A top Sn atom (originally bonded to 6 F) carrying 4 Br (the surface has 4 F fewer) on (001)-oriented SnF4 surface (1.65 nm² cell) was studied in r2SCAN+rVV10 (remark: a state may be metastable), where its Bader charge of the Sn atom equals 2.02 e, its total Bader charge of the ligands equals -1.56 e, its outward displacement of the Sn atom equals 1.67 Å, its length of the Sn atom's shortest bond to the surface equals 2.11 Å and its number of the Sn atom's remaining bonds to the surface equals 2.